Computed values

[r2SCAN] C11b WSi2 with Sb substituted on Si sites at the (114)[1-10] symmetric tilt grain boundary, on a Si site at a distance of 1.9 Å from the grain boundary plane, 1 solute atom per 0.82 nm² of boundary (remark: not checked against measurements): segregation energy from a substitutional site in bulk WSi2 (negative if bound) = -1.03 eV